Computed values

## CdSnPAs (I212121), under biaxial strain of +2% in the (100) plane, other dimensions fixed
r2SCAN+D3(BJ)-ATM results
E_strain: 8.689 meV per atom
mean biaxial stress (tension positive): 2.509 GPa